Computed values

DFT (r2SCAN) gives cubic TaCoNiGa (space group #216) a largest sphere-integrated spin magnetic moment of 1.35 Bohr magnetons.
DFT (r2SCAN) gives TiPt9In2 (space group P4/mmm) a position of the reflectivity dip of 410 nm and a reflectivity at the bottom of the spectral dip of 59 %.